Computed values

formula	symmetry	case	theory	remark	result
α-Ta2C	P-3m1	+1.6% biaxial strain in the (11-20) plane, other dimensions held	DFT-HSE06	without LO-TO splitting	top optical phonon 665 cm⁻¹
TaGeAs	No. 153	-	DFT-HSE06	-	volume 16.3 Å³ per atom
TaRuNiCu	No. 47	-0.8% isotropic strain within the (001) plane	DFT-PBEsol	-	lowest optical phonon at the zone centre (negative if imaginary) 145.4 cm⁻¹
theta-Al2Cu	I4/mcm	-	SCAN+rVV10	-	density of states within about 0.4 eV of the Fermi level 0.328 states/eV per atom
NbMoSeTe3	No. 156	+1.5% isotropic strain within the (0001) plane	DFT (LDA)	-	net moment 0.00 μB per atom
ceria (CeO2)	-	ε_[001] = -0.75%, uniaxial	PET-OMat-S+D3(BJ) (machine-learned potential)	-	energy relative to the unstrained cell 0.705 meV/atom; uniaxial stress, positive in tension -2.254 GPa
Al2PSb	R3m	at 3 GPa	SOGGA11-X	-	calculated smallest direct gap 2.853 eV
Nb7Au	No. 123	-	DFT-r2SCAN	-	lattice constant a 6.520 Å; lattice constant c 3.370 Å; density 9.824 g/cm³; mean distance to the nearest neighbour 2.834 Å; shortest distance from Au to its first shell of neighbours 2.897 Å; longest distance from Au to its first shell of neighbours 3.370 Å